First-principles data

[r2SCAN] interstitial hydrogen in amorphous indium tin oxide (In:Sn = 9:1) (remark: a learned potential made the glass; not checked against measurements; some of its traps are shallow in r2SCAN, and may ionise in a larger cell): site-to-site spread (1σ) in the energy of an OH group next to two trapped electrons, referenced to the hydride, for charge state -1 = 0.68 eV